Calculated properties

With HISS, we obtain for S on O's site in rutile SnO2 (P42/mnm) (net spin 1 μB at charge +5 and 0 μB at charge +4) (remark: one charge is never the lowest (negative U); the same atoms are lower as another defect; it has rearranged away from the named sites; an unsure charge correction; such values missed their lab check) a ΔE_rel at q = +5, initial geometry q = +4 of 1.49 eV, a S (q = +5, from the q = +4 geometry) of 74, a ħΩ (charge +5, +5/+4 configuration coordinate) of 17 meV, a ΔE_rel at q = +4, initial geometry q = +5 of 1.86 eV, a S (q = +4, from the q = +5 geometry) of 81 and a ħΩ (charge +4, +5/+4 configuration coordinate) of 20 meV.